{"compound": "AlTi3C2 MAX phase", "method": "DFT (PBE)", "E_f [eV per atom]": -0.8}
{"compound": "SnZnN2", "space_group": "P-6m2", "method": "vdW-DF-cx", "E_f [eV per atom]": 0.6}
{"compound": "LiMn2O3F", "space_group": "Pnma", "method": "PBE+U", "E_f [eV per atom]": -2.3}
{"compound": "scheelite-type HfGeO4", "method": "DFT (PBEsol)", "E_f [eV per atom]": -2.7}